Computed values

DFT-HSE06 predicts that Ca2Ga2Se2S3 in P-3m1 has a theoretical VBM–CBM gap of 1.9 eV.
DFT-r2SCAN predicts that MgPtF6 in R-3 has a formation enthalpy of -2.4 eV per atom.
golden rule with model ε(q) on k·p from HSE with spin-orbit coupling, exact exchange interpolated by composition gives GaIn3Sb4 at −1% strain a base-10 logarithm of the direct hole Auger coefficient of -26.30 cm⁶/s.
DFT-PBE gives YMgGa in P-62m a magnetic moment per atom of 0.0 Bohr magnetons per atom.